{"compound": "Cr6MgP4", "space_group": "P-6m2", "system": "neutral P vacancy (9-fold site), 33 atoms per supercell, pure elements as reference", "method": "r2SCAN", "remark": "doubtful: it includes the strain energy of another functional's geometry", "E_f [eV]": 2.74}
{"compound": "CaCu2Mg2", "space_group": "C2/m", "system": "neutral B interstitial defect, 45 atoms per supercell, pure elements as reference", "method": "SevenNet-l3i5 (machine-learned potential)", "remark": "doubtful", "E_f [eV]": 1.07}
{"compound": "Cu9Ga2Zn", "space_group": "P4/mmm", "system": "neutral Cu-on-Ga antisite defect, 48 atoms per supercell, pure elements as reference", "method": "r2SCAN+rVV10", "E_f [eV]": 0.39}
{"compound": "Pt7Sc3Si4", "space_group": "P-1", "system": "neutral Sc-on-Pt antisite defect (next to 2 Si), 28 atoms per supercell, pure elements as reference", "method": "r2SCAN", "E_f [eV]": 0.73}
{"compound": "Hf3S10TaV", "space_group": "P3m1", "system": "neutral vanadium-on-Hf antisite defect (site 1 of 3), 45 atoms per supercell, pure elements as reference", "method": "r2SCAN", "remark": "doubtful: it includes the strain energy of another functional's geometry", "E_f [eV]": 2.50}
{"compound": "Al3As5Ga3N", "space_group": "Pm", "system": "neutral Ga-on-Al antisite defect (next to 1 N), 24 atoms per supercell, pure elements as reference", "method": "r2SCAN", "E_f [eV]": 0.70}
{"compound": "B2MoSc", "space_group": "Amm2", "system": "neutral B vacancy (8-fold site), 28 atoms per supercell, pure elements as reference", "method": "r2SCAN", "E_f [eV]": 2.66}
{"compound": "Cu5Rh3", "space_group": "R-3m", "system": "neutral N interstitial defect, supercell size: 32 atoms, chemical potential limit: Rh-rich", "method": "r2SCAN", "E_f [eV]": 0.58}
{"compound": "Ga8P5Sb3", "space_group": "Pm", "system": "neutral Ga-on-P antisite defect (site 4 of 5), 32 atoms per supercell, pure elements as reference", "method": "HSE06", "remark": "doubtful: it includes the strain energy of another functional's geometry", "E_f [eV]": 2.43}
{"compound": "Hf3Se3Te5Zr", "space_group": "P3m1", "system": "neutral Se vacancy (site 1 of 3), 48 atoms per supercell, pure elements as reference", "method": "rVV10", "E_f [eV]": 3.97}
{"compound": "CaMg3O4", "space_group": "Pmmm", "system": "neutral O vacancy (site 2 of 3), 32 atoms per supercell, pure elements as reference", "method": "TPSS", "remark": "doubtful: it includes the strain energy of another functional's geometry", "E_f [eV]": 6.71}
{"compound": "In8TeS2Se5", "space_group": "P3m1", "system": "neutral In vacancy (site 7 of 8), 48-atom cell, from the pure elements", "method": "HSE06+D3(BJ)", "remark": "doubtful: it includes the strain energy of another functional's geometry", "E_f [eV]": 3.55}